| crystal | symmetry | case | method | remark | overall reaction energy, normalised to the number of atoms removed [eV] |
|---|---|---|---|---|---|
| GaF3 in its bulk form | R-3c | etch reaction GaF3(s) + H2(g) → GaHF2(g) + HF(g) | r2SCAN+rVV10 | - | 3.24 |
| β-ZrF4(100) | - | reaction Zr* + 4 F* + Hacnac(g) → Zr vacancy + ZrF3(acnac)(g) + HF(g) (acnac = 4-iminopent-2-en-2-olate) at a top Zr atom (originally bonded to 6 F), 1.54 nm² cell | RPBE//r2SCAN+rVV10 | r2SCAN+rVV10 missed its lab check on which materials etch | 0.84 |
| α-AlF3(01-12) at its sixfold-coordinated site | - | reaction Al* + 3 F* + HBr(g) → Al vacancy + AlF2Br(g) + HF(g) at a top Al atom (originally bonded to 6 F), 1.92 nm^2 surface supercell | rev-vdW-DF2//r2SCAN+rVV10 | r2SCAN+rVV10 missed its lab check on which materials etch | 5.06 |
| bulk HfF4 | C2/c | etch reaction HfF4(s) + en(g) → HfF4(en)(g) (en = ethylenediamine) | r2SCAN+rVV10 | - | 0.70 |